{"formula": "strontium zinc phosphide (SrZn2P2)", "sg": "P-3m1", "xc": "HSE06 + spin-orbit coupling", "undoped Seebeck coefficient at 900 K [μV/K]": -149}